Q: What does DFT-r2SCAN give for B on Si's site next to a vacancy of O in α-quartz SiO2 (P3221) (charge +1, C1 symmetry, local vibrational mode: the highest of 4, mainly a stretch of O-B) (remark: its lab check passed, but had no case like this)?
A: The ¹¹B→¹⁰B isotope shift of the harmonic frequency for the defect's B atom is 35.0 cm^-1 and the harmonic wavenumber shift Δν for ¹⁸O-for-¹⁶O substitution at one oxygen atom 1.36 Å from the defect's boron is -25.0 cm^-1.

Q: What does PBEsol + transition-state theory with r2SCAN vibrations give for V_Ca on the Ca/Si-terminated (001) surface of CrB-type CaSi (without surface reconstruction) (remark: the same calculation in r2SCAN missed its lab check on pure metals' adatoms; its lowest form is Si vacancy plus Si on Ca's site; a lower path may exist; may not be converged with the cell's size; this ideal face wouldn't be stable in equilibrium)?
A: The common logarithm of the surface mass-transport product δD (cm³/s) across [100] in stoichiometric material at 100 °C is -54.0, the common logarithm of the surface mass-transport product δD (cm³/s) across [100] in stoichiometric material at 300 °C is -38.1 and the common logarithm of the surface mass-transport product δD (cm³/s) across [100] in stoichiometric material at 400 °C is -33.7.

Q: What does optB88-vdW//rev-vdW-DF2 give for adsorbed HN(CH3)2 on Si-terminated tetragonal WSi2(112) (remark: the same calculation in rev-vdW-DF2 missed its lab check on binding energies)?
A: The Gibbs adsorption energy within the harmonic approximation at 200 °C and 10 Pa is -0.14 eV, the Gibbs adsorption energy within the harmonic approximation at 300 °C and 10 Pa is 0.11 eV and the Gibbs adsorption energy within the harmonic approximation at 400 °C and 10 Pa is 0.36 eV.

Q: What does optB88-vdW//rev-vdW-DF2 give for the reaction iPr-dad* → 2 CH3CH(CH3)NCH* on Si-terminated CoSi2(111) (iPr-dad: 1,4-diisopropyl-1,4-diazabutadiene) (remark: the same calculation in rev-vdW-DF2 missed its lab check)?
A: The energy barrier for the surface reaction from the adsorbed initial state is 1.02 eV and the apparent activation energy relative to the gas-phase reactant is -1.53 eV.

Task: estimate the RPBE on r2SCAN geometries result for one impact of a neutral 50 eV Ar atom on p(2×2) asymmetric-dimer model of clean Si(100) (incident at 30° from the normal, on a line that passes 0.40 Å from Si 0.7 Å below the top and 1.33 Å from Si 1.4 Å below the top, slab at 0 K, at the moment of the greatest force on the projectile) (remark: not checked against measurements; one trajectory, not a mean).
Answer: PE vs. resting slab + distant projectile 21.21 eV

Task: estimate the DFT-HSE06 result for polar orthorhombic (Pca21) HfO2 with Ca on 3.12% of the cation sites and Nb on 6.25% of the cation sites (mechanically free, single Hf29Nb2CaO64 SQS, monodomain, long axis as 1, polarization as 3, sign of P taken from the fluorite reference) (remark: not checked against measurements).
Answer: elastic stiffness C44 95 GPa, elastic stiffness C55 87 GPa and elastic stiffness C66 130 GPa

Q: What does harmonic transition-state theory on optB88-vdW//rev-vdW-DF2 give for the reaction SiClOCH3* → SiOCH3* + Cl* on Si-terminated TaSi2(10-12) (remark: the same calculation in rev-vdW-DF2 missed its lab check on barriers)?
A: The 200 °C forward rate constant, log10(k/s⁻¹) is 9.2, the 300 °C forward rate constant, log10(k/s⁻¹) is 10.0, the 400 °C forward rate constant, log10(k/s⁻¹) is 10.5 and the log10 of the site-normalized backward rate constant in s⁻¹ at unit coverages, 300 °C is 6.1.

Q: What does r2SCAN+rVV10 give for Y-doped m-HfO2 (P21/c), 6.25 cat% Y, with 1.56% compensating O vacancies (ε_xx = ε_yy = +2% referred to the polar phase's (001) plane, this phase's own lowest-energy orientation, one SQS realization, Hf30Y2O63) (remark: not checked against measurements)?
A: The mean static k value at fixed strain is 17.1, the ε_r,⊥ (static, clamped), long axis and twofold axis in the film's plane is 19.3, the ε_∞ (mean) is 4.50, the ε_min^S (static, smallest principal value) is 14.5, the intermediate principal low-frequency dielectric constant at constant strain, ionic plus electronic is 17.4 and the ε_max^S (static, largest principal value) is 19.4.